DFT results

Ti3W13 (010) surface (space group Amm2, orthorhombic) by DFT-r2SCAN => surface energy 3.2 J m-2
Ta3AsTe3 (20-21) surface (space group P63/m, hexagonal) by DFT-PBEsol => surface energy 1.0 J m-2
Eu3HgO (space group Pm-3m), (211) surface by r2SCAN+rVV10 => surface energy 0.9 J m-2
NbNi2 (311) surface (space group Fd-3m, cubic) by DFT-r2SCAN => surface energy 2.5 J m-2
ordered Mg0.8Zn0.2O (101) surface (space group C2/m, monoclinic) by r2SCAN+rVV10 => surface energy 1.2 J m-2
CaCoOSe (10-10) surface (space group P63mc, hexagonal) by r2SCAN+rVV10 => surface energy 0.8 J m-2
Ca4Mg3H14 (0001) surface (space group P-62m, hexagonal) by DFT-r2SCAN => surface energy 0.7 J m-2
Pt2ZnIn2 (01-12) surface (space group P-3m1, trigonal) by DFT-r2SCAN => surface energy 1.2 J m-2
Nb5GaSn2 (210) surface (space group I4/mcm, tetragonal) by r2SCAN+rVV10 => surface energy 2.3 J m-2
LiPt (10-12) surface (space group P-6m2, hexagonal) by DFT-r2SCAN => surface energy 1.4 J m-2
Pt3Sn2 (111) surface (space group Cmcm, orthorhombic) by DFT-r2SCAN => surface energy 1.2 J m-2
MnFeCo2 (space group Fm-3m), (111) surface by DFT-r2SCAN => surface energy 2.8 J m-2
V3MoO6 (10-14) surface (space group R3, rhombohedral) by r2SCAN+U (remark: may be polar) => surface energy 1.8 J m-2
AgCu7P8N16 (100) surface (space group I-4, tetragonal) by DFT-PBEsol => surface energy 1.6 J m-2
FeSn15Te16 (20-1) surface (space group Fmm2, orthorhombic) by r2SCAN+rVV10 => surface energy 0.3 J m-2
K2BeSnTe4 (211) surface (space group I-42m, tetragonal) by r2SCAN+rVV10 => surface energy 0.4 J m-2
Y2Ni9Ga (101) surface (space group Cmmm, orthorhombic) by DFT-r2SCAN => surface energy 2.0 J m-2
Cs2WO4 (space group C2/m), (201) surface by r2SCAN+rVV10 => surface energy 0.3 J m-2
Ho3AlN (211) surface (space group Pm-3m, cubic) by DFT-r2SCAN => surface energy 1.6 J m-2
SrCu4As2 (space group R-3m), (0001) surface by DFT-r2SCAN => surface energy 1.1 J m-2
ordered ZnSe0.2S0.8 (001) surface (space group I-4m2, tetragonal) by DFT-r2SCAN => surface energy 0.7 J m-2
Bi2NiO6 (110) surface (space group P42/mnm, tetragonal) by DFT-r2SCAN => surface energy 0.8 J m-2
Ca2Fe7O11 (102) surface (space group C2/m, monoclinic) by r2SCAN+U+rVV10 => surface energy 1.3 J m-2
RbSbF5 (01-1) surface (space group P1, triclinic) by r2SCAN+rVV10 (remark: perhaps lowered by a distortion) => surface energy 0.2 J m-2
HfZnAl2 (100) surface (space group P4/mmm, tetragonal) by DFT-r2SCAN => surface energy 1.8 J m-2
Er5Tl3 (100) surface (space group I4/mcm, tetragonal) by r2SCAN+rVV10 => surface energy 1.3 J m-2
Hg8Zn7VO16 (11-1) surface (space group C2/m, monoclinic) by DFT-r2SCAN => surface energy 0.3 J m-2
ScMo (001) surface (space group P4/nmm, tetragonal) by DFT-PBEsol => surface energy 0.8 J m-2
Cu2MoBr6 (space group R-3), (10-17) surface by r2SCAN+rVV10 => surface energy 0.2 J m-2
Nb2CP MAX phase (10-12) surface by DFT-PBEsol => surface energy 2.4 J m-2
tetragonal pentavanadium trisilicide (101) surface by DFT-PBEsol => surface energy 2.6 J m-2
ZnSnAsP (121) surface (space group I212121, orthorhombic) by DFT-r2SCAN => surface energy 0.8 J m-2